DFT results

YAlCO in P63mc, (21-30) surface | r²SCAN | surface energy γ: 1.62 J m-2
(001)-oriented LiCaAs surface in No. 62 | r²SCAN | surface energy γ: 0.88 J m-2
(0001)-oriented Cu₂ReCl₆ surface in No. 163 | r2SCAN+rVV10 | surface energy γ: 0.14 J m-2
(112̄0)-oriented Co₂Rh surface in No. 194 | r²SCAN | surface energy γ: 2.42 J m-2
(114)-oriented TcNi₂B₂ surface in No. 47, non-spin-polarized | r²SCAN | surface energy γ: 2.20 J m-2
(103)-oriented Ni₂Pd₃ surface in No. 139 | r²SCAN | surface energy γ: 1.68 J m-2
(010)-oriented NbWO₄ surface in No. 4 | r²SCAN | surface energy γ: 1.51 J m-2
Fe2P-type Pt2Ge in P-62m, (11-21) surface | r²SCAN | surface energy γ: 1.22 J m-2